First-principles data

Within PBEsol, monoclinic lutetium digermanate (Lu2Ge2O7) (space group #12) is found to have a Hill-averaged shear modulus G_H of 51.46 GPa, a Young's modulus E in the Hill approximation of 137.1 GPa, a Poisson's ratio from the Hill-averaged bulk and shear moduli of 0.333, an aggregate compressional wave velocity V_P of 5.508 km/s, a transverse sound velocity v_t of the polycrystalline aggregate of 2.760 km/s and an elastic Debye temperature θ_D of 386.4 K.
Within MACE-MPA-0 (machine-learned potential), orthorhombic HfFe5B2 (space group #71) is found to have a Hill-averaged shear modulus G_H of 93.41 GPa, a Young's modulus E in the Hill approximation of 240.9 GPa and a Poisson's ratio from the Hill-averaged bulk and shear moduli of 0.290.
trigonal GeGaSbSe (space group #156) was studied in rVV10 (remark: doubtful: it relaxed to a cell whose proportions differ from the given one's by over 8%), where its Hill-averaged shear modulus G_H equals 18.34 GPa, its Young's modulus E in the Hill approximation equals 46.34 GPa, its second-order elastic constant C11 equals 79.76 GPa, its second-order elastic constant C12 equals 20.97 GPa and its second-order elastic constant C13 equals 21.88 GPa.
Within PBEsol, V3GaO8 (space group Cm) is found to have a Hill-averaged shear modulus G_H of 68.79 GPa, a Young's modulus E in the Hill approximation of 184.2 GPa, a highest spin moment of any atom of 0.718 Bohr magnetons and a Poisson's ratio from the Hill-averaged bulk and shear moduli of 0.339.
Within EAM (force field), monoclinic Pd5Al2 (space group #15) is found to have a Hill-averaged shear modulus G_H of 38.76 GPa, a Young's modulus E in the Hill approximation of 106.5 GPa, a Poisson's ratio from the Hill-averaged bulk and shear moduli of 0.374, an aggregate compressional wave velocity V_P of 4.619 km/s, a transverse sound velocity v_t of the polycrystalline aggregate of 2.070 km/s and an elastic Debye temperature θ_D of 279.6 K.
Within PET-OMAD-S (machine-learned potential), monoclinic BaAgAl2 (space group #12) is found to have a Hill-averaged shear modulus G_H of 27.10 GPa, a Young's modulus E in the Hill approximation of 66.83 GPa, a Poisson's ratio from the Hill-averaged bulk and shear moduli of 0.233, an aggregate compressional wave velocity V_P of 4.018 km/s, a transverse sound velocity v_t of the polycrystalline aggregate of 2.371 km/s and an elastic Debye temperature θ_D of 264.8 K.
Within r²SCAN, orthorhombic AgAlSeS (space group #24) (remark: doubtful: the cell is unstable against strain in DFT) is found to have a Hill-averaged shear modulus G_H of 17.02 GPa, a Young's modulus E in the Hill approximation of 46.89 GPa, a Poisson's ratio from the Hill-averaged bulk and shear moduli of 0.378, an aggregate compressional wave velocity V_P of 4.393 km/s, a transverse sound velocity v_t of the polycrystalline aggregate of 1.948 km/s and an elastic Debye temperature θ_D of 231.0 K.
Within SevenNet-0 (machine-learned potential), Ca4Bi3SbO14 (space group C2/m) is found to have a Hill-averaged shear modulus G_H of 58.73 GPa, a Young's modulus E in the Hill approximation of 149.7 GPa, a highest Γ-point phonon frequency of the simulation cell of 739.5 cm^-1, an alloy formation enthalpy from the Imma parent compounds Ca2Bi2O7 and Ca2Sb2O7 of 7.757 meV/atom, a Poisson's ratio from the Hill-averaged bulk and shear moduli of 0.275 and an aggregate compressional wave velocity V_P of 5.636 km/s.
Within PET-MAD-S 1.6 (machine-learned potential), cubic MgBe7C4 (space group #215) is found to have a Hill-averaged shear modulus G_H of 136.4 GPa, a Young's modulus E in the Hill approximation of 322.6 GPa, a highest Γ-point phonon frequency of the simulation cell of 880.9 cm^-1, an alloy formation enthalpy from the Fm-3m parent compounds Mg2C and Be2C of 161.3 meV/atom, a Poisson's ratio from the Hill-averaged bulk and shear moduli of 0.182 and an aggregate compressional wave velocity V_P of 11.89 km/s.
Within EAM (force field), Ta3Mo2 (space group I4/mmm) is found to have a Hill-averaged shear modulus G_H of 82.03 GPa, a Young's modulus E in the Hill approximation of 217.8 GPa, a second-order elastic constant C11 of 293.4 GPa, a second-order elastic constant C12 of 168.7 GPa, a second-order elastic constant C13 of 166.5 GPa and a second-order elastic constant C33 of 305.6 GPa.
orthorhombic Ti2V10Cr3Mo (space group #47) was studied in PET-OMat-S (machine-learned potential), where its Hill-averaged shear modulus G_H equals 16.68 GPa, its Young's modulus E in the Hill approximation equals 48.45 GPa, its highest Γ-point phonon frequency of the simulation cell equals 284.0 cm^-1, its alloy formation enthalpy from the I4/mmm parent compounds TiV5Mo2 and TiV5Cr2 equals 3.425 meV/atom, its Poisson's ratio from the Hill-averaged bulk and shear moduli equals 0.453 and its aggregate compressional wave velocity V_P equals 5.413 km/s.
Ru2CoNi3 (space group P3m1) was studied in PET-OMat-S (machine-learned potential), where its Hill-averaged shear modulus G_H equals 97.09 GPa, its Young's modulus E in the Hill approximation equals 253.8 GPa, its second-order elastic constant C11 equals 370.6 GPa, its second-order elastic constant C12 equals 162.8 GPa, its second-order elastic constant C13 equals 131.0 GPa and its second-order elastic constant C33 equals 381.8 GPa.